Calculated properties

We ran r2SCAN meta-GGA on Pd1 Pt1 Zr2 [Pmn2₁] and found that its elastic constant (C44) is 28.3 GPa, its elastic constant (C55) is 72.6 GPa and its elastic constant (C66) is 66.3 GPa.

When Cu3(TeO3)2Br2 [C2/m] is calculated with r²SCAN+rVV10, the elastic constant (C44) is 0.8 GPa, the elastic constant (C55) is 23.8 GPa, the elastic constant (C66) is 25.5 GPa, the elastic constant (C15) is -11.2 GPa, the elastic constant (C25) is -8.6 GPa and the elastic constant (C35) is -11.4 GPa.